DFT results

crystal  space group  theory  result
Sc2RhGe2  C2/m  DFT (r2SCAN)  spectral reflectance R(λ) at 450 nm 45 %; spectral reflectance R(λ) at 550 nm 48 %; spectral reflectance R(λ) at 633 nm 48 %; spectral reflectance R(λ) at 650 nm 48 %
TlRbSiSeS2  C2/m  r2SCAN+rVV10  energy spacing of the two uppermost valence bands 0.02 eV